First-principles data

compound  space group  system  method  result  observed
ikunolite (Bi4S3)  R-3m, #166  -  r²SCAN+D3(BJ)  lattice constant a 4.157 angstrom; c-axis lattice parameter 40.04 angstrom  a = 4.15, c = 39.19 Å (ikunolite)
Zn2AlNO2  Cmc21  Pb substituting for Al, 1 in 6  r2SCAN meta-GGA  lattice constant a 9.630 angstrom; lattice constant b 5.570 angstrom; c-axis lattice parameter 5.242 angstrom; mean dopant-site bond length (CN = 4) 2.210 angstrom; per-atom volume change ΔV/V0 3.920 %  -
Ga4Al3N5P2  Cm, #8  substitutional mercury impurity at the gallium site (site 3 of 4), on 1 of 8 sublattice sites  r2SCAN meta-GGA  lattice constant a 24.70 angstrom; lattice constant b 3.290 angstrom; c-axis lattice parameter 4.783 angstrom; mean dopant-site bond length (CN = 4) 2.265 angstrom; per-atom volume change ΔV/V0 2.678 %  -
In2AlN3  Cm  -  r2SCAN meta-GGA  lattice constant a 12.53 angstrom; lattice constant b 3.380 angstrom; c-axis lattice parameter 8.082 angstrom  -
SrIr2GaSn  Cmme, #67  substitutional antimony impurity at the tin site, on 1 of 6 sublattice sites  r2SCAN meta-GGA  lattice constant a 6.220 angstrom; lattice constant b 6.214 angstrom; c-axis lattice parameter 10.67 angstrom; mean dopant-site bond length (CN = 5) 2.609 angstrom; per-atom volume change ΔV/V0 -0.231 %  -
Pt7Cu  Fm-3m  Na substituting for Cu, 1 in 4  r2SCAN meta-GGA  lattice constant a 7.823 angstrom; mean dopant-site bond length (CN = 12) 2.799 angstrom; per-atom volume change ΔV/V0 0.685 %  -
NbIr7  Fm-3m, #225  substitutional ruthenium impurity at the iridium site (next to 12 Ir), on 1 of 28 sublattice sites  r2SCAN meta-GGA  lattice constant a 7.741 angstrom; mean dopant-site bond length (CN = 12) 2.727 angstrom; per-atom volume change ΔV/V0 -0.150 %  -
scheelite-type strontium molybdate(VI)  I41/a, #88  substitutional cadmium impurity at the strontium site, on 1 of 4 sublattice sites  DFT (PBEsol)  lattice constant a 5.329 angstrom; c-axis lattice parameter 11.66 angstrom; mean dopant-site bond length (CN = 8) 2.470 angstrom; per-atom volume change ΔV/V0 -3.979 %  -